Calculated properties

compound, symmetry, system, theory, remark, result
SrBAsO5, P3121, electrons, HSE06 with spin–orbit coupling, -, thermoelectric power (TEP) at 600 K with doping of 1e+18 per cubic centimetre -497 uV/K; thermoelectric power (TEP) at 600 K with doping of 1e+19 per cubic centimetre -302 uV/K; thermoelectric power (TEP) at 600 K with doping of 1e+20 per cubic centimetre -127 uV/K
B20 CoSi, -, electron carriers, HSE06 with spin–orbit coupling, -, thermoelectric power (TEP) at 600 K with doping of 1e+18 per cubic centimetre -19 uV/K; thermoelectric power (TEP) at 600 K with doping of 1e+19 per cubic centimetre -21 uV/K; thermoelectric power (TEP) at 600 K with doping of 1e+20 per cubic centimetre -39 uV/K; thermoelectric power (TEP) at 600 K with doping of 1e+21 per cubic centimetre -66 uV/K
SrZn2P2, "P-3m1, trigonal", electron carriers, HSE06 with spin–orbit coupling, -, thermoelectric power (TEP) at 600 K with doping of 1e+18 per cubic centimetre -616 uV/K; thermoelectric power (TEP) at 600 K with doping of 1e+19 per cubic centimetre -418 uV/K; thermoelectric power (TEP) at 600 K with doping of 1e+20 per cubic centimetre -228 uV/K; thermoelectric power (TEP) at 600 K with doping of 1e+21 per cubic centimetre -84 uV/K
Na2AgSb, Cmcm, holes, r²SCAN with spin–orbit coupling, "The undoped crystal's own electrons and holes change the coefficient by 10 μV/K or more up to 10¹⁸ per cm³ at 900 K, and the second set's often at heavier doping and lower temperature too. Those values hang on the gap, and on giving electrons and holes the same relaxation time. r2SCAN usually makes a gap too narrow. HSE06 gives these bands a gap of 0.99 eV", thermoelectric power (TEP) at 600 K with doping of 1e+18 per cubic centimetre 606 uV/K; thermoelectric power (TEP) at 600 K with doping of 1e+19 per cubic centimetre 411 uV/K; thermoelectric power (TEP) at 600 K with doping of 1e+20 per cubic centimetre 239 uV/K; thermoelectric power (TEP) at 600 K with doping of 1e+21 per cubic centimetre 124 uV/K
Ca2Zr7O16, R-3, holes, HSE06 with spin–orbit coupling, -, thermoelectric power (TEP) at 600 K with doping of 1e+18 per cubic centimetre 721 uV/K; thermoelectric power (TEP) at 600 K with doping of 1e+19 per cubic centimetre 523 uV/K; thermoelectric power (TEP) at 600 K with doping of 1e+20 per cubic centimetre 324 uV/K; thermoelectric power (TEP) at 600 K with doping of 1e+21 per cubic centimetre 128 uV/K
CaC2-type SrC2, -, electron carriers, HSE06 with spin–orbit coupling, -, thermoelectric power (TEP) at 600 K with doping of 1e+18 per cubic centimetre -564 uV/K; thermoelectric power (TEP) at 600 K with doping of 1e+19 per cubic centimetre -366 uV/K; thermoelectric power (TEP) at 600 K with doping of 1e+20 per cubic centimetre -180 uV/K; thermoelectric power (TEP) at 600 K with doping of 1e+21 per cubic centimetre -52 uV/K
CuInHfS4, "Imma, orthorhombic", p-type carriers, r²SCAN with spin–orbit coupling, "The undoped crystal's own electrons and holes change the coefficient by 10 μV/K or more up to 10¹⁸ per cm³ at 600 K and up to 10¹⁹ at 900 K, and the second set's often at heavier doping and lower temperature too. Those values, of which some even have their sign reversed, hang on the gap, and on giving electrons and holes the same relaxation time. r2SCAN usually makes a gap too narrow. HSE06 gives these bands a gap of 1.29 eV", thermoelectric power (TEP) at 600 K with doping of 1e+18 per cubic centimetre 438 uV/K; thermoelectric power (TEP) at 600 K with doping of 1e+19 per cubic centimetre 509 uV/K; thermoelectric power (TEP) at 600 K with doping of 1e+20 per cubic centimetre 320 uV/K; thermoelectric power (TEP) at 600 K with doping of 1e+21 per cubic centimetre 146 uV/K
SiTe2, "P2_1/c, monoclinic", electron carriers, HSE06 with spin–orbit coupling, -, thermoelectric power (TEP) at 600 K with doping of 1e+18 per cubic centimetre -550 uV/K; thermoelectric power (TEP) at 600 K with doping of 1e+19 per cubic centimetre -353 uV/K; thermoelectric power (TEP) at 600 K with doping of 1e+20 per cubic centimetre -170 uV/K; thermoelectric power (TEP) at 600 K with doping of 1e+21 per cubic centimetre -55 uV/K
BaYAgS3, "Cmcm, orthorhombic", electron carriers, HSE06 with spin–orbit coupling, -, thermoelectric power (TEP) at 600 K with doping of 1e+18 per cubic centimetre -543 uV/K; thermoelectric power (TEP) at 600 K with doping of 1e+19 per cubic centimetre -347 uV/K; thermoelectric power (TEP) at 600 K with doping of 1e+20 per cubic centimetre -164 uV/K; thermoelectric power (TEP) at 600 K with doping of 1e+21 per cubic centimetre -48 uV/K
BaAs2O6, P-31m, holes, HSE06 with spin–orbit coupling, -, thermoelectric power (TEP) at 600 K with doping of 1e+18 per cubic centimetre 840 uV/K; thermoelectric power (TEP) at 600 K with doping of 1e+19 per cubic centimetre 641 uV/K; thermoelectric power (TEP) at 600 K with doping of 1e+20 per cubic centimetre 443 uV/K; thermoelectric power (TEP) at 600 K with doping of 1e+21 per cubic centimetre 245 uV/K
defect chalcopyrite ZnGa2Se4, -, electron carriers, r²SCAN with spin–orbit coupling, -, thermoelectric power (TEP) at 600 K with doping of 1e+18 per cubic centimetre -361 uV/K; thermoelectric power (TEP) at 600 K with doping of 1e+19 per cubic centimetre -177 uV/K; thermoelectric power (TEP) at 600 K with doping of 1e+20 per cubic centimetre -72 uV/K
K2SnO2, "P2_12_12_1, orthorhombic", electron carriers, r²SCAN with spin–orbit coupling, -, thermoelectric power (TEP) at 600 K with doping of 1e+18 per cubic centimetre -703 uV/K; thermoelectric power (TEP) at 600 K with doping of 1e+19 per cubic centimetre -505 uV/K; thermoelectric power (TEP) at 600 K with doping of 1e+20 per cubic centimetre -311 uV/K; thermoelectric power (TEP) at 600 K with doping of 1e+21 per cubic centimetre -133 uV/K
celestine (SrSO4), Pnma, holes, r²SCAN with spin–orbit coupling, -, thermoelectric power (TEP) at 600 K with doping of 1e+18 per cubic centimetre 809 uV/K; thermoelectric power (TEP) at 600 K with doping of 1e+19 per cubic centimetre 611 uV/K; thermoelectric power (TEP) at 600 K with doping of 1e+20 per cubic centimetre 413 uV/K; thermoelectric power (TEP) at 600 K with doping of 1e+21 per cubic centimetre 219 uV/K
DyTiO3Cl, "C2/m, monoclinic", p-type carriers, HSE, -, thermoelectric power (TEP) at 600 K with doping of 1e+18 per cubic centimetre 772 uV/K; thermoelectric power (TEP) at 600 K with doping of 1e+19 per cubic centimetre 574 uV/K; thermoelectric power (TEP) at 600 K with doping of 1e+20 per cubic centimetre 375 uV/K; thermoelectric power (TEP) at 600 K with doping of 1e+21 per cubic centimetre 179 uV/K
ZrNiSi, "Pnma, orthorhombic", electron carriers, r²SCAN with spin–orbit coupling, "The undoped crystal's own electrons and holes change the coefficient by 10 μV/K or more up to 10²¹ per cm³ at 300 K, up to 10²¹ at 600 K and up to 10²¹ at 900 K, and the second set's often at heavier doping and lower temperature too. Those values hang on the overlap, and on giving electrons and holes the same relaxation time. HSE06 gives these bands no gap", thermoelectric power (TEP) at 600 K with doping of 1e+18 per cubic centimetre -54 uV/K; thermoelectric power (TEP) at 600 K with doping of 1e+19 per cubic centimetre -54 uV/K; thermoelectric power (TEP) at 600 K with doping of 1e+20 per cubic centimetre -60 uV/K; thermoelectric power (TEP) at 600 K with doping of 1e+21 per cubic centimetre -83 uV/K
Na2PtO2, "Immm, orthorhombic", p-type carriers, HSE06 with spin–orbit coupling, -, thermoelectric power (TEP) at 600 K with doping of 1e+18 per cubic centimetre 844 uV/K; thermoelectric power (TEP) at 600 K with doping of 1e+19 per cubic centimetre 645 uV/K; thermoelectric power (TEP) at 600 K with doping of 1e+20 per cubic centimetre 447 uV/K; thermoelectric power (TEP) at 600 K with doping of 1e+21 per cubic centimetre 249 uV/K